DFT results

Compound	Space group	System	Functional	Remark	Result
Ag2CuTaTe4	P-42m	at 1.5 GPa	r2SCANh	-	theoretical smallest direct gap 2.288 eV
rhombohedral Be4NaP3	R-3m, no. 166	-	MS1	-	mean electron mass 0.36 m_e
Cd4SeS3	Amm2	-	r2SCAN	-	density 4.710 g/cm³; mean distance to the nearest neighbour 2.541 Å; lattice constant a 4.239 Å; lattice constant b 10.11 Å; lattice constant c 10.28 Å; mean distance from S to its 4 nearest neighbours 2.557 Å
rhombohedral B5N2PAs2	R3m, no. 160	-	PET-OMAD-S (machine-learned potential)	-	lowest optical phonon at the zone centre (negative if imaginary) 101.5 cm⁻¹
tetragonal CuPt5Ag2	I4/mmm, no. 139	-	r2SCAN+SOC	doubtful: the k-mesh, or the interpolation on it, may be too coarse	density of states within about 0.2 eV of the Fermi level 0.693 states/eV per atom
inverse perovskite SnSr3O	-	+1.2% equibiaxial strain in (001)	r2SCAN	without LO-TO splitting	top optical phonon 261 cm-1
tetragonal BeLiAs	P4/nmm, no. 129	-	GW (G₀W₀@PBE)	-	theoretical band gap 1.65 eV
rhombohedral Ti4C3	R3m, no. 160	-	HSE06	-	density of states within about 0.2 eV of the Fermi level 0.528 states/eV per atom
tetragonal PdPt2Co	P4/mmm, no. 123	-	PET-OMat-S (machine-learned potential)	-	elastic constant C44 88.72 GPa; Poisson's ratio (Hill average) 0.321; longitudinal speed of sound in a polycrystal 4.295 km/s; transverse speed of sound in a polycrystal 2.207 km/s; elastic Debye temperature 302.2 K
YGa3Al2	P-3m1	-	WC	-	theoretical band gap 0.00 eV
tetragonal Cs2SeI4	I4/mmm, no. 139	+2.4% equibiaxial strain in (001)	PBEsol	-	theoretical smallest direct gap 1.613 eV
rhombohedral ordered Ta0.5Nb1.5V3Al	R3m, no. 160	-	BEEF-vdW	-	volume 15.4 Å³/atom